First-principles data

SrTb2O4 (strontium terbium oxide) in Pnma, 300 K
functional: r2SCAN meta-GGA
3rd-order/2nd-order force ratio in percent for thermal displacements with classical statistics: 15
100 × τ_4ph⁻¹/τ_total⁻¹ for heat-carrying modes: 11
percentage contribution of tunneling to thermal conductivity: 11

Ca3SnTe4 (calcium tin telluride) in P4/mmm, 300 K
functional: r2SCAN+rVV10
3rd-order/2nd-order force ratio in percent for thermal displacements with classical statistics: 23
100 × τ_4ph⁻¹/τ_total⁻¹ for heat-carrying modes: 23
percentage contribution of tunneling to thermal conductivity: 4

Mg3MoN4 (magnesium molybdenum nitride) in C2/m, 600 K
functional: r2SCAN meta-GGA
3rd-order/2nd-order force ratio in percent for thermal displacements with classical statistics: 20
100 × τ_4ph⁻¹/τ_total⁻¹ for heat-carrying modes: 9
percentage contribution of tunneling to thermal conductivity: 9

Ca3Al3TaSi2O14 in P321, 300 K
functional: r2SCAN meta-GGA
3rd-order/2nd-order force ratio in percent for thermal displacements with classical statistics: 14
100 × τ_4ph⁻¹/τ_total⁻¹ for heat-carrying modes: 21
percentage contribution of tunneling to thermal conductivity: 41